loss of one H atom from adsorbed CH3CH2CH2 to the Ru(0001) surface, leaving CH3CHCH2* and H*; optB88-vdW//rev-vdW-DF2 (remark: not checked against measurements); reaction energy (each species adsorbed separately) -0.46 eV